Simulation summary

[RPBE//rev-vdW-DF2] reaction CF3C(O)2CHC(CF3)O* → hfac* + O* on Rh(211), hfac: hexafluoroacetylacetonate (remark: not checked against measurements): reaction energy (each species adsorbed separately) = -1.10 eV
[optB88-vdW//rev-vdW-DF2] elementary step SiHOH* + * → SiOH* + H* on W(110) (remark: not checked against measurements): reaction energy (each species adsorbed separately) = -0.40 eV